HSE06 run on CsCrSO6 in No. 149, uud state finished: net magnetization = 0.04 μB per atom
PBEsol run on HfV3O6 in No. 148, -0.8% equibiaxial strain in (0001) finished: V/N = 11.6 A^3/atom
PBEsol run on A-type yttrium(III) oxide in No. 164, -2% strain applied along the [11-20] axis finished: computed lowest direct bandgap = 4.572 eV; vs lab value: unstrained Y2O3 (Ia-3): band gap 5.6 eV (approximate)
HSEsol run on CdMg5S6 in No. 156 finished: V/N = 22.7 A^3/atom
PBEsol run on MgTiN2 in No. 122 finished: compression modulus = 147 GPa
r2SCAN run on Cs3K2AuBi2 in No. 166, strained +1.8% in shear between [0001] and [11-20] finished: avg. NN distance rNN = 3.383 Å, minimum first-shell distance around Cs = 3.733 Å, longest Cs bond length in the first coordination shell = 4.581 Å
r²SCAN+rVV10 run on WIn2OF5 in No. 107 finished: near-Fermi-level density of states (DOS, window half-width ≈ 0.2 eV) = 0.607 states/eV per atom
RPA@r²SCAN run on TaZnIn2 in No. 123 finished: formation energy = 0.19 eV/atom
vdW-DF3-opt1 run on CH7P7O4 in Pc, +2% biaxial strain in the (100) plane, other dimensions held finished: computed lowest direct bandgap = 1.239 eV
r2SCAN run on V3Re4 in No. 148 finished: formation energy = -0.37 eV/atom
HSE06+BSE run on elpasolite Cs2NaYbCl6 finished: exciton binding energy (lowest direct state) = 1.624 eV, E_opt (first bright exciton) = 5.602 eV, n at 589 nm including e–h interaction = 1.815
r2SCAN run on Au2CdZn in P4/mmm, started as P4/mmm finished: near-Fermi-level density of states (DOS, window half-width ≈ 0.2 eV) = 0.227 states/eV per atom, ⟨vF⟩ = 13.47 10⁵ m/s